Q: What does r2SCAN meta-GGA give for an O-vacancy defect with NH added, near the a-Al2O3/a-InGaZnO4 heterointerface (1.5 Å deep in a-InGaZnO4, measured from interface 1) (remark: one site in one model; the glass itself may hold the carrier; the same calculation in HSE06 missed its lab check)?
A: The thermodynamic charge-state transition energy (+2/0) measured from the valence band top of amorphous InGaZnO4 is 0.97 eV.